{"formula": "Si₃Ge (P-4m2) doped with arsenic to 1.9×10²⁰ cm⁻³ (0.521% of the silicon sites)", "case": "ordered alloy, periodic array of neutral dopants, site beside 2 Si and 2 Ge, at the undoped r2SCAN lattice, site symmetry mm2, no spin-orbit coupling", "xc": "LAK on r2SCAN geometries", "remark": "not checked against measurements; another form is close in energy, and other methods may prefer it", "energy of the conduction valley at 0.33 of the way from Γ to Z relative to the band edge in the undoped host [eV]": 0.156, "change in the conduction valley energy at 0.33 of the Γ→Z path relative to the band edge due to doping [eV]": -0.008}